Formula, Space group, System, Method, Remark, Misfit volume per Al solute atom with respect to the pure host [Å³]
GaN, #186, "periodically ordered alloy containing 1 Al_Ga per 6 Ga lattice sites, B4 parent lattice, cell formula Ga5AlN6, cell symmetry P31m, total charge 0", r²SCAN, good to about 1 Å³, -2.1